Computed values

| Crystal | Symmetry | Theory | Mean Bader basin volume (Hf) [Å³] | Mean Bader basin volume (Zr) [Å³] | Mean Bader basin volume (Al) [Å³] |
|---|---|---|---|---|---|
| orthorhombic ordered Hf₀.₅Zr₀.₅Al | Amm2 | r²SCAN | 18.4 | 17.2 | 20.6 |